Q: What does r2SCAN+rVV10 give for the reaction Ta-N + HBr → Ta-Br + H-N of one molecule with one Ta-N bond in non-crystalline Ta₃N₅ (at a single 2.06 Å bond chosen for a low-lying transition state, where the attacked Ta has 6 N neighbours and the leaving N has 3 Ta neighbours at 103° and 119° to that bond, before the molecule comes in) (remark: a learned potential made the glass)?
A: The partial charge of the attacked tantalum from Bader analysis is 2.61 e and the QTAIM charge of the leaving N atom is -1.53 e.